Computed values

1. S/Ge(100), coverage 0.8 S nm⁻², adsorbed on the clean p(2×2) buckled-dimer reconstruction, 1.28 nm² cell: r2SCAN+rVV10 (remark: from a provisional projection) pre-modification mean ICOHP of the Ge-Ge back bonds that survive, at surface Ge that becomes bonded to 1 added S -4.86 eV, ⟨ICOHP⟩ of intact Ge–Ge backbonds, after modification, surface Ge with 1 added S -4.84 eV